Computed values

According to DFT (r2SCAN), hexagonal La₂NS (P6₃/mmc, no. 194) has a crystallographic density D_x of 6.10 g/cm³, an E_hull (compound itself excluded from the hull) of 51 meV atom⁻¹, an E_coh of 5.85 eV per atom and a density of states at the Fermi level of 0.47 per eV per atom.

According to DFT (r2SCAN), α′-Ga₂S₃ (Cc, no. 9) has a computed bandgap energy of 2.30 eV. Experimentally, it has a band gap of 3.2 eV.

At the DFT (r2SCAN) level, trigonal K₂PdC₂ (P3̄m1, no. 164) shows an atomic volume of 23.8 Å3/atom.

According to DFT (r2SCAN), the (101) surface of LuCu16B15S32 (P-4) (remark: perhaps lowered by a distortion) has a surface formation energy of 0.36 J/m^2.

At the r²SCAN+rVV10 level, monoclinic Cu₂ZnSiS₄ (C2/m, no. 12) shows a magnetic moment per atom of 0.00 Bohr magnetons per atom.

At the HSE06+D3 level, monoclinic Hg₂(SH)SCl (P2₁/m, no. 11) shows an atomic volume of 22.7 Å3/atom.

According to DFT (r2SCAN), hexagonal LiPb₃SiSe₄I₃(101̄0) surface (P6₃, no. 173) (another cut) has a surface formation energy of 0.15 J/m^2.

At the DFT (r2SCAN) level, the (310) surface of CdIn2Se2S2 (F-43m) shows a surface formation energy of 0.49 J/m^2.

According to HSE06+D3, orthorhombic ordered Cd₀.₅Zn₀.₅Te (Pna2₁, no. 33) has a ΔH_f of -0.49 eV per atom.

At the r²SCAN+D4 level, monoclinic GeSeS (P2₁/c, no. 14) shows a ΔH_f of -0.34 eV per atom.

At the DFT (r2SCAN) level, orthorhombic LaSI (Pbca, no. 61) shows a rigidity modulus of 17 GPa and a modulus of elasticity in tension of 45 GPa.

According to r²SCAN+rVV10, rhombohedral RbYS₂(101̄1) surface (R3̄m, no. 166) has a surface formation energy of 0.69 J/m^2.

At the hybrid DFT (HSE06) level, monoclinic ZnGa₄SnSi₃O₁₅ (P2₁/m, no. 11) shows a computed energy gap including spin-orbit interaction of 4.15 eV, a crystallographic density D_x of 4.39 g/cm³ and an E_hull (compound itself excluded from the hull) of 67 meV atom⁻¹.

According to a fit to the RPA's screening (on r²SCAN's bands), orthorhombic Nb₂O₅ (Pmmn, no. 59) has an inverse screening radius of 1.31 Å⁻¹.

According to DFT (r2SCAN), tetragonal KBa₃Sn₂TaO₁₀ (I4mm, no. 107) has an elongation of the equilibrium crystal shape of 1, a Wulff area fraction of the main facet family of 59 % and a formation energy of a 5-nanometer particle of -2.575 eV per atom.

According to DFT (r2SCAN), tetragonal CaNi₂O₂ (I4₁/amd, no. 141) has a crystallographic density D_x of 4.87 g/cm³, an E_hull (compound itself excluded from the hull) of 303 meV atom⁻¹, an E_coh of 4.87 eV per atom and a density of states at the Fermi level of 0.25 per eV per atom.

According to DFT (r2SCAN), triclinic Pb₇PdCr₈O₃₂ (P1, no. 1) has a crystallographic density D_x of 5.81 g/cm³, an E_hull (compound itself excluded from the hull) of 21 meV atom⁻¹ and an E_coh of 4.66 eV per atom.

At the DFT (r2SCAN) level, Ni3Pd2 (R-3m) shows an atomic volume of 12.6 Å3/atom.

At the DFT (r2SCAN) level, trigonal InZr₆Sn₁₆RuO₄₈ (P3̄1m, no. 162) shows a bulk modulus B_0 of 198 GPa.

At the hybrid DFT (HSE06) level, TaMoO4 (P2/c) shows a computed minimum direct energy gap of 2.73 eV and a crystallographic density D_x of 8.10 g/cm³.

At the hybrid DFT (HSE06) level, orthorhombic Si₅C₅H₂ (Cmc2₁, no. 36) shows a computed minimum direct energy gap of 2.56 eV.

According to DFT (r2SCAN), cubic Li₁₄Ba₈Sr₉H₄₈ (Fm3̄m, no. 225) has a magnetic moment per atom of 0.00 Bohr magnetons per atom.

At the a search for surface states (r²SCAN) level, monoclinic MgZnAl₂GeTe₃ (Pc, no. 7) shows a computed intrusion of empty surface bands into the bulk gap of 0.05 eV, a computed energy by which filled surface states extend into the bandgap of 0.00 eV and a computed energy range of the band gap covered by surface states of 0.05 eV.

According to DFT (r2SCAN), Mg2RhSi (P63/mmc) has a computed bandgap energy of 0.00 eV.

According to DFT (r2SCAN), orthorhombic YIrSe₃ (Pnma, no. 62) has a magnetic moment per atom of 0.00 Bohr magnetons per atom.

At the r²SCAN+rVV10 level, monoclinic ordered NaSn₁.₅Ge₀.₅As₂ (Cm, no. 8) shows a magnetic moment per atom of 0.00 Bohr magnetons per atom.

According to RPBE, orthorhombic ScNi₄Si(1 1 0) surface (Cmmm, no. 65) (remark: on the ScNi side of (110), nearest to Ni) has a dissociative adsorption barrier of gas-phase N₂ (RPBE) of 0.29 eV, a dissociation barrier of adsorbed N₂ (RPBE) of 1.53 eV, a RPBE energy of the N₂ dissociation transition state relative to the gas-phase molecule and clean surface of 0.29 eV and a dissociative chemisorption energy of N₂ with fragments on neighbouring sites at the RPBE level of -0.62 eV.

At the r²SCAN+rVV10 level, tetragonal TlInTeO₆(1 0 1) surface (P4₂nm, no. 102) shows a surface formation energy of 1.28 J/m^2.

At the DFT (r2SCAN) level, rhombohedral Ca₅GdF₁₂ (R32, no. 155) shows a crystallographic density D_x of 4.02 g/cm³, an E_hull (compound itself excluded from the hull) of 185 meV atom⁻¹ and a density of states at the Fermi level of 0.45 per eV per atom.

According to DFT (r2SCAN), TiTcGe (P-62m) has a crystallographic density D_x of 8.11 g/cm³, an E_hull (compound itself excluded from the hull) of -143 meV atom⁻¹, an E_coh of 5.62 eV per atom and a density of states at the Fermi level of 0.28 per eV per atom.

According to r²SCAN+U, La2ZnNiO6 (P21/c) (remark: the crystal is unstable) has a ΔE for O₂ release of 1.07 eV per molecule.

At the DFT (r2SCAN) level, monoclinic Cu₅Ta₄O₁₂ (C2/m, no. 12) shows a ΔH_f of -2.09 eV per atom.